Within r²SCAN, the Ba-Mg-Zn compound BaMgZn2 (Pnma, No. 62) is found to have an elastic shear modulus of 14.5 GPa, a tensile modulus of 38.0 GPa, a lateral contraction ratio ν of 0.31, a ρ of 4.51 g/cc, a bulk modulus (K) of 32.6 GPa and a universal anisotropy index A^U of 0.45.
Within r²SCAN, the Ba-Sr-Cu compound BaSr2Cu2 (P4/mbm, No. 127) is found to have an interband part of Im ε(ω) at a photon energy of 3 eV of 5.6 and an interband part of Im ε(ω) at a photon energy of 5 eV of 2.5.